According to PBEsol on r²SCAN+rVV10 geometries, a free-standing (-111) film of 2 cation layers cut from monoclinic (P21/c) HfO2 (bare) (remark: not checked against measurements) has a surface energy (mean of both faces) of 1.1 J m-2, an energy measured from that of the bulk P21/c monoclinic structure of 780.1 meV per cation and an unsigned vacuum potential jump ΔV_vac between opposite faces of 0.00 eV.